Simulation summary

According to PBE, the point defect Se$_\text{I}$ (site 1 of 3) in CsGeBrI$_2$ in Pmm2, #25 (25% Se doping) (remark: doubtful) has a net spin magnetic moment per cell of 0.199 μB and a largest single-site spin moment (m$_{max}$) of 0.083 μB.
At the PBE+U level, the point defect N$_\text{O}$ (site 1 of 3) in Pb$_2$ZrTiO$_6$ (lead zirconate titanate 50/50) in I4mm, #107 (16.7% N doping) shows a net spin magnetic moment per cell of 1 μB and a largest single-site spin moment (m$_{max}$) of 0.707 μB.
According to r2SCAN, the point defect v$_\text{Co}^{×}$ in O3-sodium cobalt oxide in R$\bar{3}$m, #166 (28-atom supercell) has a net spin magnetic moment per cell of 3 μB and a largest single-site spin moment (m$_{max}$) of 0.341 μB.
According to vdW-DF-cx, V substituting for Nb in NbWS4 in P-6m2 (1 in 4) (remark: doubtful) has a net spin magnetic moment per cell of 0.003 μB.
At the r2SCAN+rVV10 level, N substituting for Se (next to 3 Mo) in WMoSe4 in P-6m2 (1 in 16) (remark: doubtful: the moment doesn't fit the electron count, so bands are partly filled on this k-mesh) shows a net spin magnetic moment per cell of 0.556 μB and a largest single-site spin moment (m$_{max}$) of 0.075 μB.
At the PBEsol level, a neutral Se vacancy in HfZrSe2Te2 in P2/m (24-atom cell) (remark: doubtful) shows a net spin magnetic moment per cell of 0.106 μB and a largest single-site spin moment (m$_{max}$) of 0.013 μB.
According to PBE, the point defect N$_\text{i}^{×}$ in Ge$_5$SiN$_8$ in I$\bar{4}$, #82 (28-atom supercell) has a net spin magnetic moment per cell of 1 μB and a largest single-site spin moment (m$_{max}$) of 0.387 μB.
At the PW91 level, the point defect Se$_\text{Cl}$ in CsRbCl$_2$ in P4/mmm, #123 (1 in every 16 substituted) shows a net spin magnetic moment per cell of 1 μB and a largest single-site spin moment (m$_{max}$) of 0.782 μB.
At the revPBE level, the point defect v$_\text{As}^{×}$ (site 1 of 5) in In$_2$Al$_3$As$_5$ in Cm, #8 (30-atom supercell) (remark: doubtful) shows a net spin magnetic moment per cell of 0.333 μB and a largest single-site spin moment (m$_{max}$) of 0.029 μB.
At the r2SCAN level, the point defect v$_\text{Ga}^{×}$ in GaAl$_3$O$_6$ in R3, #146 (40-atom supercell) shows a net spin magnetic moment per cell of 3 μB and a largest single-site spin moment (m$_{max}$) of 0.501 μB.
At the PBEsol level, the point defect P$_\text{S}$ (site 1 of 2) in Mg$_6$S$_2$Se$_3$Te in P3m1, #156 (1 in every 6 substituted) (remark: doubtful: the moment doesn't fit the electron count, so bands are partly filled on this k-mesh) shows a net spin magnetic moment per cell of 0.556 μB and a largest single-site spin moment (m$_{max}$) of 0.142 μB.
At the r2SCAN+D3(BJ) level, the point defect v$_\text{Mo}^{×}$ (next to 3 S and 3 Se) in MoWS$_2$Se$_2$ in P3m1, #156 (36-atom supercell) (remark: doubtful) shows a net spin magnetic moment per cell of 0.237 μB and a largest single-site spin moment (m$_{max}$) of 0.122 μB.
At the PBE level, the point defect v$_\text{P}^{×}$ (site 1 of 2) in α-cadmium diphosphide (24-atom supercell) (remark: doubtful: the moment doesn't fit the electron count, so bands are partly filled on this k-mesh) shows a net spin magnetic moment per cell of 0.895 μB and a largest single-site spin moment (m$_{max}$) of 0.150 μB.
At the PBEsol level, a vanadium atom occupying a Sn lattice site in CdTi$_2$SnO$_6$ in R3, #146 (1 in every 4 substituted) shows a net spin magnetic moment per cell of 3.001 μB.
At the HSE06 level, a neutral Zr vacancy in ZrTi3O8 in Cmmm (48-atom cell) (remark: doubtful) shows a net spin magnetic moment per cell of 4 μB.
At the optB88-vdW+U level, a vanadium atom occupying a Zr lattice site in ZrSnS$_4$ in P$\bar{3}$m1, #164 (1 in every 4 substituted) shows a net spin magnetic moment per cell of 1.002 μB and a largest single-site spin moment (m$_{max}$) of 1.618 μB.
At the PBEsol level, the point defect N$_\text{O}$ in Ba$_2$ZrTiO$_6$ in Fm$\bar{3}$m, #225 (16.7% N doping) shows a net spin magnetic moment per cell of 1 μB and a largest single-site spin moment (m$_{max}$) of 0.865 μB.
At the r2SCAN level, Cl substituting for S in a sheet of MoS2 (7.14% Cl) shows a net spin magnetic moment per cell of 1 μB and a largest single-site spin moment (m$_{max}$) of 0.319 μB.
According to LDA, an As_S center in orthorhombic Mg₃SSeTe in Imm2 (1 in 5) has a net spin magnetic moment per cell of 0.999 μB and a largest single-site spin moment (m$_{max}$) of 0.240 μB.
According to PBEsol, the point defect v$_\text{Ge}^{×}$ (next to 3 Si and 1 Sn) in Sn$_4$Ge$_3$Si$_5$ in Cm, #8 (36-atom supercell) (remark: doubtful) has a net spin magnetic moment per cell of 0.180 μB and a largest single-site spin moment (m$_{max}$) of 0.014 μB.
According to rev-vdW-DF2, the point defect O$_\text{i}^{×}$ in CsH$_2$PO$_4$ (caesium dihydrogen phosphate) in P2$_1$/m, #11 (32-atom supercell) has a net spin magnetic moment per cell of 2 μB.
At the PBE level, the point defect v$_\text{Mg}^{×}$ (site 1 of 2) in MgZn$_2$O$_3$ in R3, #146 (24-atom supercell) (remark: doubtful: the moment doesn't fit the electron count, so bands are partly filled on this k-mesh) shows a net spin magnetic moment per cell of 1.84 μB and a largest single-site spin moment (m$_{max}$) of 0.299 μB.
At the PBE level, the point defect N$_\text{S}$ (next to 3 Cd and 1 Zn) in CdZnS$_2$ in P3m1, #156 (12.5% N doping) (remark: doubtful) shows a net spin magnetic moment per cell of 0.194 μB and a largest single-site spin moment (m$_{max}$) of 0.065 μB.
At the revTPSS level, the point defect I$_\text{i}^{×}$ in CsCl-type thallium monoiodide (32-atom supercell) (remark: doubtful) shows a net spin magnetic moment per cell of 0.333 μB and a largest single-site spin moment (m$_{max}$) of 0.082 μB.